Computed values

r2SCAN+rVV10 gives orthorhombic In₂SiSe₅ (Pnnm, No. 58) a formation energy of -0.6 eV per atom.